Calculated properties

When Ga-site Ge (Ge_Ga) (site 1 of 2) in monoclinic CaGa4O7 (C2/c) (site fraction 1/8) is calculated with r2SCAN+rVV10 (remark: doubtful: it includes the strain energy of another functional's geometry), the energy of substitution is 2.47 eV.
When a neutral Kr interstitial in Fr2LiInCl6 (Fm-3m) (40-atom cell) is calculated with DD-r2SCANH, the theoretical largest gap near E_F is 5.586 eV and the theoretical energy of the lowest unoccupied state relative to the highest occupied state is 5.586 eV.
We ran PBEsol on In substituting for Si in Co2ZrSi2 (I4/mmm) (1 in 10) and found that its density of states within about 0.4 eV of the Fermi energy is 0.613 states/eV per atom.
We ran LDA on the (001) surface of BiBO3 (P21/c) (7.9 Å film) (remark: doubtful: it includes the strain energy of another functional's geometry) and found that its surface formation energy is 0.70 J m-2.
We ran PBEsol on Mn-site Si (Si_Mn) in L12 MnPt3 (site fraction 1/8) and found that its density of states within about 0.4 eV of the Fermi energy is 0.753 states/eV per atom, its spin polarization P close to the Fermi level is 31.72 %, its total spin moment per cell is 29.44 μ_B and its largest on-site spin moment is 3.759 μ_B.
When rhombohedral ordered In0.25Al0.75P0.75Sb0.25 (R3m) is calculated with HSE06, the volume is 23.8 Å³ per atom.
We ran LDA on PdCu7 (Fm-3m) and found that its density of states within about 0.4 eV of the Fermi energy is 0.277 states/eV per atom.
When the (101) surface of RhSn2 (I4/mcm) (10.6 Å film) is calculated with LDA, the E_vac − E_F is 4.41 eV.